We ran hybrid DFT (HSE06) on extra H atom at an interstitial site near the amorphous HfO2/amorphous SiO2 interface (0.4 Å from interface 2 in a-SiO2, bonded to 1 O for q = +1 and to 1 Si for q = -1) (remark: one site in one model; a metastable level; the H stays a proton, with its electrons on the stack's own atoms; this method missed its lab check) and found that its +1/0 trap level above the valence band edge of amorphous HfO2 is 5.10 eV, its CTL (+1/0) depth below the a-HfO2 CBM is 0.46 eV, its +1/0 trap level above the valence band edge of amorphous SiO2 is 5.56 eV and its CTL (+1/0) depth below the a-SiO2 CBM is 1.91 eV. We ran HISS on extra H atom at an interstitial site near the amorphous HfO2/amorphous Al2O3 interface (0.3 Å from interface 2 in a-Al2O3, bonded to 1 O for q = +1 and to 2 Hf for q = -1) (remark: one site in one model; a metastable level in HSE06; not converged with the cell's size; the same calculation in HSE06 missed its lab check) and found that its 0/-1 trap level above the valence band edge of amorphous HfO2 is 1.74 eV.